DFT results

- cubic cadmium telluride (CdTe) (space group F-43m, cubic), 30-degree Shockley partial, Burgers vector 1/6⟨112⟩, line along ⟨110⟩, glide plane (111), lowest core structure found, dipole array with cores 22 Å apart: r2SCAN meta-GGA (remark: not checked against measurements) shortest Cd-Te bond length at the Cd core 2.75 angstrom, d_max(Cd–Te) at the Cd core 2.91 angstrom